Computed values

Q: What does r2SCAN meta-GGA give for the point defect Li_Sn in rutile tin dioxide (space group P4_2/mnm) (in the q = -3 charge state)?
A: The smallest eigenvalue of the on-site force-constant matrix of Li is 2.2 eV/Å², the middle eigenvalue of the on-site force-constant matrix of Li is 2.8 eV/Å² and the on-site IFC of Li (stiffest axis) is 4.1 eV/Å².

Task: estimate the r2SCAN+rVV10 result for F/Mo(100) with 15.2 F atoms nm⁻² adsorbed on the originally clean surface (surface unit cell of 0.79 nm²) (remark: r2SCAN+rVV10's magnetism here may be an artefact; this method missed its lab check on level shifts).
Answer: electronic work function 6.92 eV and work function change relative to the unmodified surface 2.77 eV

Task: estimate the ωB97M-V without VV10//ωB97X-D3(BJ) result for gaseous Al(CF3)Cl2 (name: dichloro(trifluoromethyl)aluminium) (remark: not checked against measurements).
Answer: static isotropic electronic polarizability α_iso 9.78 Å^3

Task: estimate the HSE06 on r2SCAN geometries result for a Zn atom (neighbours O at 1.92, 2.02, 2.02 and 2.10 Å; nearest metal Zn at 2.79 Å; 4.15 Å from the defect) at interstitial H (charge 0; as H on metal; nearest metals Zn at 1.7 Å, Ga at 2.4 Å, Zn at 2.5 Å, Ga at 2.8 Å and In at 3.0 Å) in amorphous phase of InGaZnO4 (270 K/ps quench) (remark: a learned potential made the glass; the structure isn't a minimum in HSE06; this form is never the stable one in HSE06).
Answer: s-orbital spin population in the atom's PAW sphere -0.001 electrons, p-projected spin density integrated over the atomic PAW sphere 0.002 electrons and d spin density integrated over the atom's PAW sphere 0.004 electrons